Task: estimate the r2SCAN result for rhombohedral Pd$_{4}$InAl$_{3}$ [R$\bar{3}$m].
Answer: volume per atom 15 A^3/atom

Task: estimate the r2SCAN+U result for Eu4NiTi3O12 [P-1].
Answer: volume per atom 12 A^3/atom

Q: What does r2SCAN give for tetragonal MnRh$_{6}$Pd [P4/mmm]?
A: The volume per atom is 14 A^3/atom.

Task: estimate the r2SCAN result for AgAu5Ga [P4/mmm].
Answer: volume per atom 18 A^3/atom

Task: estimate the r2SCAN result for orthorhombic Sc$_{2}$HfIr$_{3}$Ge$_{3}$ [Amm2].
Answer: volume per atom 16 A^3/atom

Task: estimate the r2SCAN result for hexagonal YNi$_{2}$Al$_{3}$ [P6/mmm].
Answer: volume per atom 16 A^3/atom

Task: estimate the r2SCAN result for monoclinic La$_{3}$PdGe$_{3}$ [C2/m].
Answer: volume per atom 25 A^3/atom

Task: estimate the r2SCAN result for triclinic NiRh$_{2}$Cu$_{6}$ [P$\bar{1}$].
Answer: volume per atom 12 A^3/atom